Computed values

Ba4GaBi4 (space group P4_2/nmc) by r²SCAN+rVV10 → states at Fermi level with spin-orbit coupling 0.39 per eV per atom
V2PdPt3 (space group Pmm2) by DFT-r2SCAN → states at Fermi level with spin-orbit coupling 0.52 per eV per atom
LiAcPt2Sn2 (space group P-3m1) by DFT-r2SCAN → states at Fermi level with spin-orbit coupling 0.52 per eV per atom
KAg2SnCl8 (space group P-1) by r²SCAN+rVV10 → states at Fermi level with spin-orbit coupling 0.15 per eV per atom
Y2GaSnGe (space group Pmmn) by DFT-r2SCAN → states at Fermi level with spin-orbit coupling 0.44 per eV per atom
Fe2NiIr (space group Pmmm) by DFT-r2SCAN → states at Fermi level with spin-orbit coupling 0.71 per eV per atom, cohesive energy with spin-orbit coupling 5.13 eV/atom
ScPt5 (space group P-62m) by DFT-r2SCAN → states at Fermi level with spin-orbit coupling 0.80 per eV per atom, cohesive energy with spin-orbit coupling 5.60 eV/atom
Ag5Au7 (space group C2/m) by DFT-r2SCAN → states at Fermi level with spin-orbit coupling 0.25 per eV per atom
Ba2LaIrO6 (space group Fm-3m) by DFT-r2SCAN → states at Fermi level with spin-orbit coupling 0.26 per eV per atom
RhTeS (space group P2_13) by DFT-r2SCAN → states at Fermi level with spin-orbit coupling 0.63 per eV per atom
La4GeAsTe2 (space group P2/m) by r²SCAN+rVV10 → states at Fermi level with spin-orbit coupling 0.30 per eV per atom
InTaSe2 (space group P-6m2) by DFT-r2SCAN → states at Fermi level with spin-orbit coupling 0.50 per eV per atom